First-principles data

| formula | space group | functional | E(VB) − E(VB−1) [eV] |
|---|---|---|---|
| Na₂TlHoI₆ | R3 | r²SCAN+rVV10 | 0.39 |
| Na₂ZnSn₂S₆ | Fdd2 | r²SCAN+rVV10 | 0.00 |